H-covered Si(001)-2×1 with rebonded SB steps, reaction SiHCl(g) + H* → SiH2Cl* (insertion in a surface bond) at a surface Si atom that is rebonded to a step, 4.73 nm² cell by HSE06-D3(BJ)//r²SCAN+rVV10 (remark: not checked against measurements) → adsorption energy prior to reaction, negative for binding -1.25 eV, reaction energy ΔE, separated reactants → product, at the most favorable site found -2.65 eV
one Zr atom on a perfect, vacancy-free 1H-TaS$_2$ ML sheet (freestanding) by RPBE on rev-vdW-DF2 geometries (remark: not checked against measurements) → E$_b$ for penetration through the sheet, from the landing site 3.93 eV
Mo(110) with half a monolayer of O adsorbed at three-fold hollows in a (2×1) pattern, surface Mo atom (bonded to O and 10 Mo, and to O of the adsorbate; 1.1 Å below the adsorbate-free surface's top heavy atom) beside intact adsorbed EtOH, adsorbed at an areal density of 0.89/nm² by PBEsol ΔSCF on r²SCAN+rVV10 geometries → BE(Mo 3d5/2) relative to the Fermi edge with single-line experimental calibration 228.14 eV, Mo 3d5/2 CLS relative to the substrate component 0.25 eV
polar dissociation of an isolated SiFClBrI molecule to SiFBrI⁺ and Cl⁻ by electron impact by ωB97M-V//ωB97X-D3(BJ) (remark: not checked against measurements) → thermochemical threshold E$_{th}$(0 K) 8.75 eV
amorphous gallium-zinc oxide (1:2 Ga:Zn), O atom (bonded to 3 Ga; 2.98 Å from the defect) at interstitial H (charge -1; as H on metal; nearest metals Zn at 1.6 Å, Zn at 1.7 Å, Zn at 2.9 Å, Ga at 3.0 Å and Zn at 3.2 Å) by LAK on r²SCAN geometries (remark: such values missed their lab check; a learned potential made the glass; usually not the lowest form at this charge) → C_Q (e²qQ/h) of ¹⁷O 5.74 MHz
alpha-quartz silicon(IV) oxide, Pt at an interstitial site, charge +1, spin 1/2, about C2 symmetry, nucleus: O with 2 Si at 1.61 to 1.62 Å, 3.28 Å from the atom with the most spin, mean of 2 alike by PBEsol on HSE06 geometries → ¹⁷O Fermi contact term -1.10 MHz, ¹⁷O anisotropic hfi parameter (A∥ − a)/2 -0.54 MHz, C$_Q$(¹⁷O) -5.27 MHz, ∫(ρ↑ − ρ↓) dV over the atom's Voronoi cell 0.004 electrons
low-density non-crystalline InGaZnO$_4$ (mass density 5.53 g/cm³), O atom (bonded to 3 In and 1 Zn; 2.75 Å from the defect) at an O vacancy holding one H (charge +1; as H on metal; the missing O was bonded to 4 In; nearest metals In at 2.2 Å, In at 2.3 Å, In at 2.5 Å, In at 2.5 Å and Ga at 3.5 Å) by r2SCAN (remark: such values missed their lab check; a learned potential made the glass) → C_Q (e²qQ/h) of ¹⁷O -2.63 MHz, asymmetry parameter η of the electric field gradient tensor 0.44
CH$_3$C(CH)(O)O* → CH$_3$C(O)O* + CH* on Ru(10-11) by harmonic transition-state theory on optB88-vdW//rev-vdW-DF2 (remark: the same calculation in rev-vdW-DF2 missed its lab check on barriers) → log10 of the forward rate constant in s⁻¹ at 200 °C 10.7, log10 of the forward rate constant in s⁻¹ at 300 °C 11.2, log10 of the forward rate constant in s⁻¹ at 400 °C 11.5, log10 of the reverse reaction rate per site in s⁻¹ at unit coverages and 300 °C -3.6
gas-phase electron-impact dissociative ionization TeO$_2$(OH)$_2$ + e⁻ → TeO$_2$(OH)⁺ (rearranged) + OH + 2e⁻ by CCSD(T)//ωB97X-D3(BJ) (remark: not checked against measurements) → thermochemical threshold E$_{th}$(0 K) 12.29 eV
Cl substituting for Al at the metastable form of the coincidence interface of Al-terminated θ-CuAl2(001) with Ta-terminated WC-type TaN(0001), most open Al site substituted (one solute per 1.08 nm²), 3:15 commensurate cells, misorientation 15°, TaN strains 0.1% and -3.7% by r2SCAN (remark: not checked against measurements; an idealized interface, with no sites tried inside the TaN; the clean interface may be only metastable) → energy change on moving the solute from a substitutional site in bulk CuAl$_2$ to the segregation site -0.71 eV
*BHN(CH$_3$)$_2$ → *BN(CH$_3$)$_2$ + *H over W(110) by harmonic transition-state theory on r²SCAN+rVV10//rev-vdW-DF2 (remark: the same calculation in rev-vdW-DF2 missed its lab check on barriers) → log10 of the forward rate constant in s⁻¹ at 200 °C 10.3, log10 of the forward rate constant in s⁻¹ at 300 °C 10.8, log10 of the forward rate constant in s⁻¹ at 400 °C 11.2, log10 of the reverse reaction rate per site in s⁻¹ at unit coverages and 300 °C 8.7
intermediate in the aqueous cleavage of the Sn-O bond of Sn(CH3)(OH)2-OSn(OH)2CH3 (a cluster model of a tin-oxo resist) by H2SO4, 3 further explicit waters, etchant at 1 mol/L, its parts already together, a path on which the metal first binds the new group; at this point: with the bond whole and a new group other than water on the metal by B3LYP-D4/C-PCM → Sn–O(leaving group) distance 2.170 angstrom
Hf (hcp) bicrystal with a (11-23) symmetric tilt boundary, rotation axis [1-100] by r2SCAN (remark: not checked against measurements; the boundary is a wide layer) → work of separation 3.45 J m-2
B19 CdAu, lattice parameters b < a < c by r2SCAN → lattice parameter along the a axis 4.793 angstrom, lattice parameter b 3.190 angstrom, c lattice constant 4.918 angstrom [measured: a = 4.76 Å (β', oP4, on the paper's own axes)]
t-HfO$_2$ (110) slab in vacuum (P42/nmc, 6 cation layers), indices w.r.t. 3.6×3.6×5.2 Å cell, O swapped for 2 F on both sides, 2× per side per 26 Å² by r²SCAN on r²SCAN+rVV10 geometries (remark: not checked against measurements; it may have no barrier to the lower form; the bare film was held to its symmetry; only metastable) → ΔE$_{rxn}$ per O exchanged for 2 F (clean-slab reference, HF consumed, H$_2$O formed, negative if favored) -2.901 eV
corundum (aluminum(III) oxide), Au on the Al site, charge +2, atom: Au with 6 O at 1.98 to 2.00 Å, part of the defect by PBEsol ΔSCF on r²SCAN geometries (remark: such values missed their lab check, which had only other elements; the frozen core may make Au's shifts too large; less sure, as charge may have moved towards the hole) → Au 4f core-level binding energy shift relative to substitutional Au on the Al site in charge state -2 7.43 eV
gas-phase dissociation Fe(chd)(CO)2 → Fe(chd)(CO) + CO, chd: 1,3-cyclohexadiene by r²SCAN-D4//ωB97X-D3(BJ) (remark: not checked against measurements; a ground state's spin is unsure) → bond cleavage energy at 0 K 1.77 eV
electron-impact ion-pair formation from gas-phase IrI4 giving IrI3⁺ and I⁻ by r²SCAN-D4//ωB97X-D3(BJ) (remark: not checked against measurements; a ground state's spin is unsure) → thermochemical threshold E$_{th}$(0 K) 6.89 eV
gas-phase dissociative electron attachment e⁻ + ZrCl2(NMe2)2 → ZrCl2(NMe2)⁻ + NMe2 by PBE0-D3(BJ)//ωB97X-D3(BJ) (remark: not checked against measurements) → thermochemical threshold E$_{th}$(0 K) 3.02 eV
substitutional Na atom occupying the Li site at the (11-20) wall between 180° domains in R3c LiNbO$_3$, Y-type wall, q = 0, defect at (0.25, 0.25, 0.25) in the rhombohedral cell of the paraelectric parent, 82 Å² of wall per defect by r²SCAN+rVV10 (remark: not checked against measurements) → energy barrier for the domain wall to step through the defect in the easier direction 0.160 eV, activation energy for the domain wall to step through the defect (harder direction) 0.208 eV, overall energy barrier for the domain wall to pass the defect, easier direction 0.237 eV, overall activation energy for the domain wall to cross the defect, harder direction 0.260 eV, DW migration barrier, defect-free, same wall area 0.212 eV
gaseous MoCl5(NCO), name: pentachloro(isocyanato)molybdenum by ωB97X-D3(BJ) → minimum Mo–Cl distance between central atom and ligand 2.261 angstrom, longest Mo(center)–Cl(ligand) distance 2.305 angstrom, Mo–N distance 1.909 angstrom, narrowest Cl–Mo–Cl angle 85 degrees, largest angle subtended at Mo by two Cl atoms 180 degrees, smallest chlorine–molybdenum–nitrogen angle 85 degrees
amorphous indium-zinc oxide (2:1 In:Zn), In atom (bonded to 5 O; 2.99 Å from the defect) at an O vacancy holding one H (charge +1; as H on metal; the missing O was bonded to 4 In; nearest metals In at 2.1 Å, In at 2.2 Å, In at 2.6 Å, In at 3.0 Å and In at 3.5 Å) by LAK on r²SCAN geometries (remark: such values missed their lab check, which had only other elements; a learned potential made the glass) → indium-115 quadrupolar coupling C_Q -264 MHz
Ir deposition on the (111) face of Ir via thermal ALD half-cycles of Ir(acac)3 and O$_2$, doses: 10 Pa for 2 s then 100 Pa for 10 s, with 5 s purges, acac: acetylacetonate by a mean-field microkinetic model on rev-vdW-DF2 (worse than guessing on published processes) (remark: this model missed its lab check; the model has no sink for the precursor's carbon, so any that stays limits growth; self-limited growth) → net Ir gain per ALD cycle at a substrate temperature of 200 °C 0.94 atoms/nm², net Ir gain per ALD cycle at a substrate temperature of 300 °C 0.73 atoms/nm²
Ru7B3 [P63mc], r2SCAN structure by PBEsol + Boltzmann transport with a constant relaxation time (remark: the same calculation in r2SCAN missed its lab check on Hall coefficients for a constant mean free path) → low-field ordinary Hall constant at 295 K for a field applied along the a direction (positive if hole-like) 4.73 ×10⁻¹⁰ m³/C, low-field ordinary Hall coeff. (295 K, B ∥ c, n-type negative) 7.51 ×10⁻¹⁰ m³/C, ordinary ⟨R$_H$⟩ (295 K, B → 0, orientation average) 5.66 ×10⁻¹⁰ m³/C
V_O + N near the interface of a-Al$_2$O$_3$ on a-InGaZnO$_4$, 2.4 angstroms inside the InGaZnO$_4$ (amorphous) from interface 1 by HSE06 (remark: one site in one model) → net spin magnetic moment in charge state +2 1 μ_B, minimum bond length at the N atom (N–O bond), charge state +2 1.346 angstrom, IAO partial charge on N (charge state +2) -0.40 e, largest local magnetic moment by Hirshfeld analysis, on N, charge state +2 0.65 μ_B
OH-covered Si-terminated tetragonal MoSi$_2$(112), cell cross-section 1.24 nm^2 by r²SCAN+rVV10//rev-vdW-DF2 (remark: not checked against measurements; the surface itself rearranges; at best metastable in rev-vdW-DF2) → E$_{form}$ per adsorbate (mean, 14.5 nm⁻², reference states H$_2$O(g), H$_2$(g)) -1.10 eV, E$_{form}$ per adsorbate (mean, 19.4 nm⁻², reference states H$_2$O(g), H$_2$(g)) -0.93 eV
transition state for the gas-phase ligand-exchange reaction WF$_6$ + Al(CH$_3$)$_2$Cl → WClF$_5$ + Al(CH$_3$)$_2$F, 2-step reaction in the singlet state, step 1 by ωB97X-D3(BJ) → absolute value of the imaginary frequency 99 cm-1, Σq_Hirshfeld (atoms of reactant 1) 0.18 e
wurtzite Al0.75Sc0.25N with Ga on 8.33% of the cation sites, (0001) film at -1% biaxial strain, one quasi-random Al32Sc12Ga4N48 cell, uniform polarization reversal through the layered hexagonal structure by r2SCAN (remark: the same calculation in r2SCAN+rVV10 missed its lab check; real films switch at far lower fields) → forward intrinsic coercive field (maximum-slope estimate from the switching path) 32.1 MV/cm, intrinsic coercive field for backward switching, from the steepest slope of the energy path 31.6 MV/cm
amorphous In-Ga-Zn-O (In:Ga:Zn = 2:2:1), O atom (bonded to 2 In, 1 Ga and 1 Zn at 1.83 to 2.47 Å), quenched structure 8, no defects by LAK on r²SCAN geometries (remark: such values missed their lab check; a learned potential made the glass) → C_Q (e²qQ/h) of ¹⁷O 3.96 MHz
GaPdLi$_2$ [#216], monocrystalline with (001) top facet, current flow in the plane of that facet and normal to [110], zero surface specularity by r²SCAN + a Boltzmann size-effect model (remark: not checked against measurements; its bulk resistivity comes from a calculation that missed its lab check) → ρ$_{film}$ (5 nm, 295 K) 18.1 micro-ohm cm, ρ$_{film}$ (10 nm, 295 K) 13.4 micro-ohm cm, ρ$_{film}$ (20 nm, 295 K) 10.9 micro-ohm cm
r-TiO$_2$ (rutile phase), (100) film strained 25% of the way to the lattice of RuO2, space group Pnn2, the ideal rutile cell's axes by PBEsol (remark: not checked against measurements) → unit-cell edge length a 4.584 angstrom, lattice parameter b 4.561 angstrom, c lattice parameter 2.978 angstrom, V per formula unit 31.13 Å³
a-MoO$_3$ surface (4.1 OH nm⁻²) representing the native oxide of molybdenum, reaction C3H9Si* + H2O → C3H10OSi + H* at a full inhibitor layer of (dimethylamino)trimethylsilane (bound by SiMe3(NMe2) + H* → SiC3H9* + C2H7N; 2.7 per nm²), cell footprint 1.46 nm², gas pressure set to 10 Pa by transition-state theory on rev-vdW-DF2//r²SCAN+rVV10 (remark: r2SCAN+rVV10 missed its lab check on layers' densities and losses; an approximate top, which may be no true saddle; one patch of a glass that a learned potential made; with estimated vibrations) → base-10 logarithm of the unimolecular rate constant from the adsorbed state in s⁻¹ at 250 °C 0.6